First-principles data

Crystal, Symmetry, Method, Result
YPd4Ag, F-43m, DFT-r2SCAN, "electrons per atom (filled shells, Y 4d) 1.9; band centre from the Fermi level (filled shells, Y 4d) -2.40 eV; electrons per atom (filled shells, Pd 4d) 9.3; band centre from the Fermi level (filled shells, Pd 4d) -2.73 eV; electrons per atom (filled shells, Ag 4d) 9.8; band centre from the Fermi level (filled shells, Ag 4d) -4.23 eV"
Cs6WAs4, P63mc, r2SCAN+rVV10, "electrons per atom (filled shells, As 4p) 4.3; band centre from the valence band top (filled shells, As 4p) -1.54 eV"
GeN2I2, C2/m, r2SCAN+rVV10, "electrons per atom (filled shells, I 5p) 5.1; band centre from the valence band top (filled shells, I 5p) -1.97 eV"
PrMgSi2, I41/amd, DFT-r2SCAN, "electrons per atom (filled shells, Pr 5d) 2.5; band centre from the Fermi level (filled shells, Pr 5d) -2.53 eV; electrons per atom (filled shells, Si 3p) 3.1; band centre from the Fermi level (filled shells, Si 3p) -3.45 eV"
Mg11Pt4In9, Cmmm, DFT-r2SCAN, "electrons per atom (filled shells, Pt 5d) 9.4; band centre from the Fermi level (filled shells, Pt 5d) -3.40 eV; electrons per atom (filled shells, In 5s) 1.5; band centre from the Fermi level (filled shells, In 5s) -5.63 eV; electrons per atom (filled shells, In 5p) 2.8; band centre from the Fermi level (filled shells, In 5p) -3.09 eV"
Tl5AcSe4, C2/m, r2SCAN+rVV10, "electrons per atom (filled shells, Tl 6s) 1.8; band centre from the valence band top (filled shells, Tl 6s) -4.83 eV; electrons per atom (filled shells, Tl 6p) 1.1; electrons per atom (filled shells, Ac 6d) 1.8; electrons per atom (filled shells, Ac 5f) 0.5; band centre from the valence band top (filled shells, Ac 5f) -2.40 eV"
Zn2AsCl, I-42d, DFT-r2SCAN, "electrons per atom (filled shells, Zn 3d) 10; band centre from the valence band top (filled shells, Zn 3d) -6.31 eV; electrons per atom (filled shells, As 4s) 1.8; band centre from the valence band top (filled shells, As 4s) -10.04 eV; electrons per atom (filled shells, As 4p) 4.7; band centre from the valence band top (filled shells, As 4p) -1.51 eV"
ScIr4CuGa2, P4/mmm, DFT-r2SCAN, "electrons per atom (filled shells, Sc 3d) 1.9; band centre from the Fermi level (filled shells, Sc 3d) -3.09 eV; electrons per atom (filled shells, Ir 5d) 8.1; band centre from the Fermi level (filled shells, Ir 5d) -2.85 eV; electrons per atom (filled shells, Cu 3d) 9.7; band centre from the Fermi level (filled shells, Cu 3d) -2.70 eV"
Y5AlBi2, Pnma, r2SCAN+rVV10, "electrons per atom (filled shells, Bi 6p) 3.8; band centre from the Fermi level (filled shells, Bi 6p) -2.95 eV"
RbTl2UI8, P-1, r2SCAN+U, "electrons per atom (filled shells, Rb 4p) 6.0; band centre from the valence band top (filled shells, Rb 4p) -10.55 eV; electrons per atom (filled shells, Tl 6s) 2.0; band centre from the valence band top (filled shells, Tl 6s) -4.14 eV; electrons per atom (filled shells, Tl 6p) 0.9; electrons per atom (filled shells, U 6d) 2.6"
Y4NiGa3, Pmm2, DFT-r2SCAN, "electrons per atom (filled shells, Ga 4p) 2.5; band centre from the Fermi level (filled shells, Ga 4p) -1.87 eV"
Ba5Te4I, Immm, r2SCAN+rVV10, "electrons per atom (filled shells, Ba 5p) 6.0; band centre from the Fermi level (filled shells, Ba 5p) -14.90 eV; electrons per atom (filled shells, Te 5s) 1.8; band centre from the Fermi level (filled shells, Te 5s) -11.63 eV; electrons per atom (filled shells, Te 5p) 5.4; band centre from the Fermi level (filled shells, Te 5p) -3.33 eV"
iron orthotantalate (FeTaO4), P2/c, r2SCAN+U, "electrons per atom (filled shells, Fe 3d) 5.6; band centre from the valence band top (filled shells, Fe 3d) -5.76 eV; electrons per atom (filled shells, Ta 5d) 2.3; band centre from the valence band top (filled shells, Ta 5d) -3.83 eV; electrons per atom (filled shells, O 2p) 5.0; band centre from the valence band top (filled shells, O 2p) -2.63 eV"
Sr8Ca2Ag, Immm, DFT-r2SCAN, "electrons per atom (filled shells, Ag 4d) 9.9; band centre from the Fermi level (filled shells, Ag 4d) -4.94 eV"
Nb12PtGa3, Pmmm, DFT-r2SCAN, "electrons per atom (filled shells, Nb 4d) 4.2; band centre from the Fermi level (filled shells, Nb 4d) -2.02 eV; electrons per atom (filled shells, Pt 5d) 8.7; band centre from the Fermi level (filled shells, Pt 5d) -4.57 eV; electrons per atom (filled shells, Ga 4s) 1.0; band centre from the Fermi level (filled shells, Ga 4s) -7.11 eV"
RbLaMgSe3, Cmcm, r2SCAN+rVV10, "electrons per atom (filled shells, Rb 4p) 6.0; band centre from the valence band top (filled shells, Rb 4p) -10.12 eV; electrons per atom (filled shells, La 5d) 1.8; electrons per atom (filled shells, La 4f) 0.2; band centre from the valence band top (filled shells, La 4f) -0.67 eV; electrons per atom (filled shells, Se 4p) 5.0"
Zr2Ti3Ge4, P21/c, DFT-r2SCAN, "electrons per atom (filled shells, Zr 4d) 3.2; band centre from the Fermi level (filled shells, Zr 4d) -2.07 eV; electrons per atom (filled shells, Ti 3d) 3.0; band centre from the Fermi level (filled shells, Ti 3d) -1.58 eV; electrons per atom (filled shells, Ge 4s) 1.3; band centre from the Fermi level (filled shells, Ge 4s) -9.10 eV"
thallium zinc phosphate (TlZnPO4), P21, DFT-r2SCAN, "electrons per atom (filled shells, P 3p) 1.1; band centre from the valence band top (filled shells, P 3p) -5.23 eV; electrons per atom (filled shells, O 2p) 5.1; band centre from the valence band top (filled shells, O 2p) -2.97 eV"
Sr2Pt3CuSb4, P-4m2, DFT-r2SCAN, "electrons per atom (filled shells, Pt 5d) 9.2; band centre from the Fermi level (filled shells, Pt 5d) -3.60 eV; electrons per atom (filled shells, Cu 3d) 9.8; band centre from the Fermi level (filled shells, Cu 3d) -2.96 eV; electrons per atom (filled shells, Sb 5s) 1.7; band centre from the Fermi level (filled shells, Sb 5s) -9.81 eV"
MgAg2ZnIn, P3m1, DFT-r2SCAN, "electrons per atom (filled shells, Ag 4d) 9.8; band centre from the Fermi level (filled shells, Ag 4d) -5.54 eV; electrons per atom (filled shells, Zn 3d) 10; band centre from the Fermi level (filled shells, Zn 3d) -7.46 eV; electrons per atom (filled shells, In 5s) 1.5; band centre from the Fermi level (filled shells, In 5s) -5.67 eV"
CaLaAl2, Amm2, DFT-r2SCAN, "electrons per atom (filled shells, La 5d) 2.2; band centre from the Fermi level (filled shells, La 5d) -1.28 eV; electrons per atom (filled shells, La 4f) 0.1; band centre from the Fermi level (filled shells, La 4f) -0.86 eV; electrons per atom (filled shells, Al 3p) 2.5; band centre from the Fermi level (filled shells, Al 3p) -1.41 eV"
MoRh5Pt6, Immm, DFT-r2SCAN, "electrons per atom (filled shells, Mo 4d) 5.0; band centre from the Fermi level (filled shells, Mo 4d) -3.57 eV; electrons per atom (filled shells, Rh 4d) 8.2; band centre from the Fermi level (filled shells, Rh 4d) -2.74 eV; electrons per atom (filled shells, Pt 5d) 8.8; band centre from the Fermi level (filled shells, Pt 5d) -3.99 eV"
LiNi6Si6, P6/mmm, DFT-r2SCAN, "electrons per atom (filled shells, Ni 3d) 8.9; band centre from the Fermi level (filled shells, Ni 3d) -2.85 eV; electrons per atom (filled shells, Si 3p) 3.0; band centre from the Fermi level (filled shells, Si 3p) -4.75 eV"
C4H14Cl2N2S2Te, P-1, r2SCAN+rVV10, "electrons per atom (filled shells, C 2p) 2.9; band centre from the valence band top (filled shells, C 2p) -5.77 eV; electrons per atom (filled shells, H 1s) 0.6; band centre from the valence band top (filled shells, H 1s) -6.59 eV; electrons per atom (filled shells, N 2p) 3.8; band centre from the valence band top (filled shells, N 2p) -8.25 eV"
InTa2S6, P-3m1, DFT-r2SCAN, "electrons per atom (filled shells, In 5s) 1.1; band centre from the Fermi level (filled shells, In 5s) -6.17 eV; electrons per atom (filled shells, In 5p) 1.5; electrons per atom (filled shells, Ta 5d) 3.5; electrons per atom (filled shells, S 3p) 4.5; band centre from the Fermi level (filled shells, S 3p) -3.51 eV"
C6H18Cl2MnN18O4, P3, r2SCAN+rVV10, "electrons per atom (filled shells, Mn 3d) 5.2; band centre from the valence band top (filled shells, Mn 3d) -1.89 eV; electrons per atom (filled shells, C 2p) 2.0; band centre from the valence band top (filled shells, C 2p) -6.67 eV; electrons per atom (filled shells, O 2p) 4.6; band centre from the valence band top (filled shells, O 2p) -4.75 eV"
Rb4SrU3O12, Im-3m, DFT-r2SCAN, "electrons per atom (filled shells, O 2p) 4.7; band centre from the valence band top (filled shells, O 2p) -1.91 eV"
TlCdMoF6, P-31c, r2SCAN+U, "electrons per atom (filled shells, Tl 6s) 1.9; band centre from the valence band top (filled shells, Tl 6s) -2.78 eV; electrons per atom (filled shells, Tl 6p) 0.3; band centre from the valence band top (filled shells, Tl 6p) -4.42 eV; electrons per atom (filled shells, Cd 4d) 10; band centre from the valence band top (filled shells, Cd 4d) -7.28 eV"
LiY6In5, Cmmm, DFT-r2SCAN, "electrons per atom (filled shells, Y 4d) 2.1; band centre from the Fermi level (filled shells, Y 4d) -1.76 eV; electrons per atom (filled shells, In 5s) 1.2; band centre from the Fermi level (filled shells, In 5s) -5.85 eV; electrons per atom (filled shells, In 5p) 2.4; band centre from the Fermi level (filled shells, In 5p) -1.97 eV"
Ba2Sr2Pd, P4/mmm, DFT-r2SCAN, "electrons per atom (filled shells, Ba 5p) 6.0; band centre from the Fermi level (filled shells, Ba 5p) -14.28 eV; electrons per atom (filled shells, Pd 4d) 9.7; band centre from the Fermi level (filled shells, Pd 4d) -2.84 eV"
Ti9S2, I41/amd, DFT-r2SCAN, "electrons per atom (filled shells, Ti 3d) 3.0; band centre from the Fermi level (filled shells, Ti 3d) -1.15 eV; electrons per atom (filled shells, S 3p) 4.5; band centre from the Fermi level (filled shells, S 3p) -6.12 eV"
Sc2Cu3Au, P4mm, DFT-r2SCAN, "electrons per atom (filled shells, Sc 3d) 2.0; band centre from the Fermi level (filled shells, Sc 3d) -2.22 eV; electrons per atom (filled shells, Cu 3d) 9.7; band centre from the Fermi level (filled shells, Cu 3d) -3.15 eV; electrons per atom (filled shells, Au 5d) 9.6; band centre from the Fermi level (filled shells, Au 5d) -5.24 eV"